* CoY (103) (I4₁/amd, #141): r2SCAN work function Φ 3.11 eV
* Cr3S4-type Co₃Se₄ (20-1): r2SCAN work function Φ 5.25 eV
* Cr₃N₂ (112) (I4/mmm, #139): r²SCAN+rVV10 work function Φ 3.99 eV
* rutile-type RuO₂ (110): PBEsol work function Φ 5.35 eV; vs measured: RuO2 (tetragonal, P42/mnm): work function 5.2 eV
* Pd₂Ni₆Co₃H₅ (10-12) (P-3m1, #164): r2SCAN work function Φ 4.74 eV
* Th₃La₂ (0001) (R-3m, #166): r²SCAN+rVV10 work function Φ 3.46 eV
* ZrNbFe4Sn2 (P4/mmm), (102) surface: r²SCAN+rVV10 work function Φ 3.93 eV
* GaIr₃Mn₄ (112) (I-4m2, #119): r2SCAN work function Φ 4.35 eV
* MnCo2Al4 (R-3m), (11-20) surface: r2SCAN work function Φ 4.67 eV
* MnCr₂ (21-30) (P-3m1, #164): r²SCAN+rVV10 work function Φ 4.44 eV
* rutile NbO₂ (100): r2SCAN work function Φ 4.93 eV
* CoYC (021) (Cmcm, #63): r2SCAN work function Φ 3.80 eV
* ScFe4Si2 (Pnnm), (121) surface: r2SCAN work function Φ 4.24 eV
* BeMgSi (110) (F-43m, #216): r2SCAN work function Φ 3.97 eV
* Al₂Ru₃Cr (10-10) (P-3m1, #164): r2SCAN work function Φ 4.49 eV
* Co₉LaSi₄ (001) (I4/mcm, #140): PBEsol work function Φ 3.52 eV